Compound	Case	Functional	Remark	Result
gaseous Ga(OEt)2	name: diethoxogallium	binary-encounter-Bethe (BEB) theory on Hartree-Fock orbitals with an ωB97M-V threshold	this method missed its lab check	maximum total electron-impact ionization cross section 16.3 Å²
(10-10) face of AlN whose topmost Al atoms each carry one NH2 and whose topmost N atoms each carry one H	band of the symmetric N-H stretch of hydrogen-bonded NH2 bonded to Al and Hf (one mode per cell) at the reacting site after the step N-H* + N-Hf(NH2)3* → (N)2Hf(NH2)2* + NH3 (earlier: HfCl4 binds at N-H and loses Cl as HCl, then NH3 replaces the grafted group's Cl with NH2, releasing HCl (three times)), cell covering 0.9 square nanometres	rev-vdW-DF2	the product may have lower forms	avg. bond length (stretching bonds) 1.035 angstrom